Calculated properties

Within DFT-HSE06, N on O's site near the interface of amorphous HfO2 on amorphous InGaZn4O7 (1.7 Å into the amorphous HfO2 from interface 2, at a site bonded to 3 Hf) (remark: one site in one model; a metastable level; includes a wider rearrangement of the stack; this method missed its lab check; includes rebonding) is found to have a vertical level above valence band of amorphous InGaZn4O7 (charge 0 to -1) of 3.31 eV, a relaxation energy after the vertical transition (charge 0 to -1) of 1.48 eV, a vertical level above valence band of amorphous InGaZn4O7 (charge -1 to 0) of 0.41 eV, a relaxation energy after the vertical transition (charge -1 to 0) of 1.42 eV and a mass-weighted displacement ΔQ between the charge states (0/-1) of 20.0 amu^½ Å.